Within HSE06, the Be–Mg complex (BeSi–MgSi) in 4H-SiC (4H polytype, charge 0, spin 1, on the hexagonal site of Si and the hexagonal site of Si, about C1 symmetry, nucleus: C with 4 Si at 1.88 to 1.90 Å, 2.91 Å from the atom with the most spin) (remark: may be spin-contaminated) is found to have an isotropic ¹³C hyperfine coupling constant of 5.65 MHz, a dipolar part of the ¹³C hyperfine interaction, (A∥ − A_iso)/2 of 4.95 MHz, a Voronoi spin population of the atom of 0.084 electrons, a spin-up minus spin-down s occupation in the atom's PAW sphere of 0.003 electrons and a site-projected net spin of p character (PAW sphere) of 0.052 electrons. The Mg–Sn complex (MgC–SnC) in diamond (C) (charge +1, spin 1/2, about Cs symmetry, nucleus: C with 3 C at 1.49 to 1.61 Å, 1 Mg at 1.85 Å and 1 Sn at 2.31 Å, 3.09 Å from the atom with the most spin) was studied in HSE06, where its isotropic ¹³C hyperfine coupling constant equals -11.7 MHz, its dipolar part of the ¹³C hyperfine interaction, (A∥ − A_iso)/2 equals -1.63 MHz, its Voronoi spin population of the atom equals -0.013 electrons, its spin-up minus spin-down s occupation in the atom's PAW sphere equals -0.002 electrons and its site-projected net spin of p character (PAW sphere) equals -0.008 electrons.